## Nb2Se3S, sheet, +2.25% biaxial strain in its plane
DFT-PBEsol results
density of states within about 0.2 eV of the Fermi level: 0.800 states/eV per atom
energy relative to the unstrained cell: 12.50 meV/atom
mean in-plane stress, positive in tension: 2.751 N/m

## tetragonal sodium vanadium fluoride (Na2VF6) [P4_2/mnm]
DFT-r2SCAN results
largest spin moment on one atom: 0.970 μB

## monoclinic InGaScAlO6 [Cm], +0.75% (001) biaxial strain
DFT-PBE results
lattice constant a: 13.09 Å
lattice constant b: 3.224 Å
lattice constant c: 5.983 Å
density: 4.741 g/cm³
mean distance to the nearest neighbour: 1.885 Å
shortest distance from Sc to its first shell of neighbours: 2.048 Å

## tetragonal LuMn4Al8 intermetallic [I4/mmm]
DFT-r2SCAN results
density of states within about 0.4 eV of the Fermi level: 0.549 states/eV per atom